First-principles data

| crystal | space group | functional | formation energy [eV/atom] |
|---|---|---|---|
| ScGaO3 | R3m | r2SCAN | -2.94 |